{"formula": "monoclinic hafnium triselenide (HfSe₃)", "sg": "P2₁/m", "case": "+1.5% [010] uniaxial strain, lateral dimensions fixed", "experiment": "unstrained HfSe3 (type B, P21/m): highest zone-centre phonon 296 cm⁻¹ (Ag diatomic stretching mode, Raman scattering)", "xc": "r²SCAN+D3(BJ)", "remark": "without LO-TO splitting", "highest zone-center phonon frequency [cm-1]": 294}
{"formula": "orthorhombic NbTaW", "sg": "Imma", "xc": "MACE-MPA-0 (machine-learned potential)", "formation energy [eV/atom]": 0.13}
{"formula": "NaAgCdSnO4", "sg": "I-4", "xc": "GGA-PBEsol", "volume [Å³/atom]": 15.9}
{"formula": "monoclinic yttrium(III) selenide (Y₂Se₃)", "sg": "C2/c", "xc": "DD-PBE0", "theoretical band gap [eV]": 2.24}
{"formula": "hexagonal ScZrN", "sg": "P6̄m2", "xc": "GGA-PBEsol", "density of states within about 0.2 eV of the Fermi level [states/eV per atom]": 0.364, "shear modulus (Hill average) [GPa]": 68.63, "Young's modulus (Hill average) [GPa]": 174.5, "elastic constant C11 [GPa]": 293.6, "elastic constant C12 [GPa]": 82.34, "elastic constant C13 [GPa]": 45.31}
{"formula": "tetragonal TiTaWAl", "sg": "P4mm", "xc": "HSE", "volume [Å³/atom]": 16.4}
{"formula": "trigonal MgBi₂O₆", "sg": "P3̄1m", "xc": "GGA-PBEsol", "volume [Å³/atom]": 12.9}
{"formula": "L12 PtPd₃", "xc": "DFT-LDA", "density of states within about 0.2 eV of the Fermi level [states/eV per atom]": 1.852, "mean Fermi velocity [10⁵ m/s]": 2.929}
{"formula": "rhombohedral Sc₂In₂S", "sg": "R3̄m", "xc": "DFT-LDA", "density of states within about 0.2 eV of the Fermi level [states/eV per atom]": 0.632}
{"formula": "orthorhombic AuBiOSe", "sg": "Cmme", "xc": "DFT-LDA", "bulk modulus [GPa]": 97}
{"formula": "BaSrYAsO6", "sg": "F-43m", "xc": "GW (G0W0 from r²SCAN)", "theoretical band gap [eV]": 6.24}
{"formula": "AuAl", "sg": "P63/mmc", "xc": "LDA (VWN)", "density of states within about 0.2 eV of the Fermi level [states/eV per atom]": 0.328, "mean Fermi velocity [10⁵ m/s]": 11.12}
{"formula": "rhombohedral BaMg₂Pt", "sg": "R3m", "xc": "r²SCAN", "density [g/cm³]": 5.569, "mean distance to the nearest neighbour [Å]": 2.882, "lattice constant a [Å]": 4.713, "lattice constant c [Å]": 17.72, "mean distance from the Pt site to its 7 nearest neighbours [Å]": 2.843}
{"formula": "tetragonal LaBiO₂Te", "sg": "I4mm", "xc": "DFT-LDA", "remark": "without LO-TO splitting", "highest zone-center phonon frequency [cm-1]": 420}
{"formula": "cubic FeIn", "sg": "Pm3̄m", "xc": "PBEsol+SOC", "net magnetic moment [μB/atom]": 1.07}
{"formula": "trigonal NaPdO₆Br", "sg": "P312", "xc": "DFT-LDA", "remark": "without LO-TO splitting", "highest zone-center phonon frequency [cm-1]": 673}
{"formula": "trigonal KInSe₂", "sg": "P3̄m1", "case": "in the KScSe₂ lattice", "xc": "r²SCAN", "mean distance to the nearest neighbour [Å]": 2.889, "mean distance from the In site to its 6 nearest neighbours [Å]": 2.764}
{"formula": "monoclinic CsAuZnTeSe", "sg": "C2/m", "xc": "r²SCAN+D4", "volume [Å³/atom]": 31.7}
{"formula": "monoclinic CuInSn", "sg": "P2₁/m", "xc": "DFT-LDA", "density of states within about 0.2 eV of the Fermi level [states/eV per atom]": 0.300}
{"formula": "BaGeO3", "sg": "P212121", "xc": "r²SCAN", "static dielectric constant": 11.1}
{"formula": "VPt", "sg": "P4/mmm", "case": "+4.5% biaxial strain in the (100) plane, other dimensions held", "xc": "HSE12s", "density of states within about 0.2 eV of the Fermi level [states/eV per atom]": 0.508, "mean Fermi velocity [10⁵ m/s]": 6.241, "energy relative to the unstrained cell [meV/atom]": 107.7, "mean in-plane stress, positive in tension [GPa]": 24.79}
{"formula": "cubic Zr₂MoAu", "sg": "Fm3̄m", "case": "in the Ti₂MoAu lattice", "xc": "HSE", "theoretical band gap [eV]": 0.00}
{"formula": "tetragonal Sc₂VZnN", "sg": "P4/mmm", "xc": "HSE", "remark": "doubtful: it includes the strain energy of another functional's geometry", "formation energy [eV/atom]": -0.99}
{"formula": "monoclinic BeZn₄Se₄Te", "sg": "Cm", "xc": "r²SCAN", "remark": "doubtful", "hole mass (harmonic mean over directions) [m_e]": 0.457}
{"formula": "cubic AgSn₂", "sg": "Fm3̄m", "case": "(111)-plane biaxial strain: +0.8%", "xc": "HSEsol", "theoretical band gap [eV]": 0.00}
{"formula": "cubic BaSrCuAg", "sg": "F4̄3m", "xc": "HSE", "volume [Å³/atom]": 31.6}
{"formula": "monoclinic ordered Ba₀.₂Sr₀.₂Ca₀.₆O", "sg": "Cm", "xc": "GGA-PBEsol", "mean electron effective mass [m_e]": 0.54}
{"formula": "trigonal ordered In₀.₂₅Al₀.₇₅Sb₀.₇₅As₀.₂₅", "sg": "P3m1", "xc": "r²SCAN", "formation energy [eV/atom]": -0.29}
{"formula": "orthorhombic NbRuNiCu", "sg": "Pmmm", "xc": "r²SCAN", "phonon-limited resistivity at 300 K [μΩ cm]": 12.7}
{"formula": "cubic KLi₃TiS₄", "sg": "P4̄3m", "xc": "HSE", "theoretical band gap [eV]": 3.93}
{"formula": "orthorhombic IrPtSi₂", "sg": "Pmn2₁", "xc": "LAK", "remark": "doubtful: it includes the strain energy of another functional's geometry", "formation energy [eV/atom]": -0.71}
{"formula": "trigonal WVS₃Te", "sg": "P3m1", "xc": "r²SCAN+D3(BJ)", "volume [Å³/atom]": 19.4}